Simulation summary

When intermetallic WMn$_{3}$Ni$_{12}$ (P4/mmm) is calculated with DFT-r2SCAN, the Mn–Ni nearest-neighbor distance is 2.48 Å, the shortest Ni–Ni bond length is 2.51 Å and the W–Ni nearest-neighbor distance is 2.52 Å.
We ran DFT-HSE06 on Rb2KAlP2 (Ibam) and found that its theoretical E$_{g}$^dir is 1.64 eV and its theoretical energy gap including spin-orbit interaction is 1.64 eV.
When Mg3Ga2Sn2 (C2/m) is calculated with DFT-r2SCAN, the electronic density of states N(E$_{F}$) with SO coupling is 0.29 per eV per atom.
When K3UNb2O9 (P-3m1) is calculated with r2SCAN+U shifted to the HSE06 gap, the refractive index extrapolated to infinite wavelength is 2.14, the ε$_{∞}$ is 4.58, the n at 589 nm is 2.22, the long-wavelength birefringence is 0.002, the birefringence Δn at 589 nm is 0.004 and the Abbe number (ν$_{d}$) is 21.
We ran r2SCAN shifted to the HSE06 gap on ZrOS (P213) and found that its refractive index extrapolated to infinite wavelength is 2.56, its ε$_{∞}$ is 6.55, its n at 589 nm is 2.68, its Abbe number (ν$_{d}$) is 18, its lowest photon energy with direct absorption coefficient α$_{dir}$ ≥ 1 μm⁻¹ is 4.24 eV and its theoretical offset of the absorption onset above the band gap is 0.70 eV.
When intermetallic LaPdGa$_{5}$ (P4/mmm) is calculated with DFT-r2SCAN, the reflectance (λ = 450 nm) is 64 %, the reflectance (λ = 550 nm) is 68 %, the reflectance (λ = 633 nm) is 69 % and the reflectance (λ = 650 nm) is 68 %.
We ran r2SCAN+U on CoCr$_{3}$O$_{24}$P$_{6}$ (P1) and found that its magnetic polarization J is 0.20 T and its spin polarisation at the Fermi level is 100 %.
We ran DFT-HSE06 on Ca2LaGeN (P4/mmm) and found that its theoretical E$_{gap}$ is 0.00 eV.
When barium yttrium gold telluride (BaYAuTe$_{3}$) (C2/m) is calculated with r2SCAN+rVV10, the cell volume per atom is 32.6 Å^3/atom.
We ran DFT-r2SCAN on Br$_{2}$F$_{2}$PbSr (P4mm) and found that its ab-plane effective electron mass is 0.53 m₀ and its electron effective mass along c is 0.32 m₀.
When magnesium platinum arsenide (MgPt$_{7}$As$_{2}$) (I4/mmm) is calculated with DFT-r2SCAN, the platinum 5d density of states at the Fermi energy per eV per platinum atom is 0.34, the arsenic 4s density of states at the Fermi energy per eV per arsenic atom is 0.058 and the arsenic 4p density of states at the Fermi energy per eV per arsenic atom is 0.28.
When KBi2Cl7 (P-1) is calculated with r2SCAN+rVV10, the Bi–Cl nearest-neighbor distance is 2.55 Å and the K–Cl nearest-neighbor distance is 3.19 Å.